Calculated properties

- Mo$_{8}$Cr intermetallic in I4/mmm, #139: vdW-DF-C09 (remark: doubtful: it includes the strain energy of another functional's geometry) formation enthalpy 0.0 eV per atom
- Au$_{2}$Al intermetallic in Cmc2$_{1}$, #36: SevenNet-l3i5 (machine-learned potential) formation enthalpy -0.4 eV per atom; vs experiment: Au2Al (phase not stated): formation enthalpy -25 kcal/mol (298 K)
- HfPtZn intermetallic in Cmcm, #63: GGA-PBEsol formation enthalpy -0.8 eV per atom
- HfS$_{2}$Se$_{2}$Sn$_{2}$Te$_{2}$ in Cm, #8: rev-vdW-DF2 formation enthalpy -0.6 eV per atom
- Cd$_{7}$SeTe$_{7}$Zn in Pmm2, #25: WC (remark: doubtful: it includes the strain energy of another functional's geometry) formation enthalpy -0.4 eV per atom
- tantalum niobium boride (Ta$_{3}$NbB$_{4}$) in Pm$\bar{3}$m, #221: r²SCAN formation enthalpy -0.7 eV per atom
- CCl$_{2}$Eu$_{2}$N$_{2}$ in C2/m, #12: r²SCAN formation enthalpy -1.8 eV per atom
- Zn2In2PNO2 in Pm: PBEsol+D3 (remark: doubtful: it includes the strain energy of another functional's geometry) formation enthalpy -0.7 eV per atom
- Ca3AuIn3Ge2 in P-62m: optB88-vdW (remark: doubtful: it includes the strain energy of another functional's geometry) formation enthalpy -0.6 eV per atom
- YSc$_{4}$ intermetallic in I4/m, #87: TM (remark: doubtful: it includes the strain energy of another functional's geometry) formation enthalpy 0.1 eV per atom
- Cd4HgSe2Te3 in R3m: GGA-PBEsol formation enthalpy -0.4 eV per atom
- KZrSe2F in P21/m: GGA-PBEsol formation enthalpy -2.0 eV per atom
- Cs2KRbCa4Bi4 in I4mm: GGA-PBEsol formation enthalpy -0.7 eV per atom
- Y3WHf3N8 in R-3m: r²SCAN formation enthalpy -1.7 eV per atom
- Ti4Pt4AlInSb2 in I-4: r²SCAN formation enthalpy -1.0 eV per atom
- HfIrRhSn intermetallic in I$\bar{4}$m2, #119: DFT-LDA (remark: doubtful: it includes the strain energy of another functional's geometry) formation enthalpy -0.7 eV per atom